Calculated properties

RbK2NaBr4 (P2/m) by HSE12s -> calculated E$_g$ (direct) 5.381 eV
InAlN$_2$ (Pmn2$_1$) by DD-r²SCANH -> calculated E$_g$ (direct) 2.541 eV; vs measured: Al0.5In0.5N (alloy, wurtzite, P63mc): optical gap 2.56 eV (film, sputtered on sapphire, degenerate n-type 10^20-10^21 cm-3, Burstein-Moss shifted)